Ga$_4$N$_3$P (Cm, No. 8) by LDA => volume per atom 13.4 Å³ per atom